Computed values

CCSD(T)//ωB97X-D3(BJ) run on the gas-phase dissociative ionization e⁻ + BCl2(OiPr) → BCl(OiPr)⁺ + Cl + 2 e⁻ (remark: not checked against measurements) finished: Eth (thermochemical, 0 K) = 11.42 eV
r2SCAN-D4//ωB97X-D3(BJ) run on reaction CrBr2(g) + e⁻ → CrBr⁺(g) + Br(g) + 2e⁻ (remark: not checked against measurements; an electronic state is unsure) finished: Eth (thermochemical, 0 K) = 11.51 eV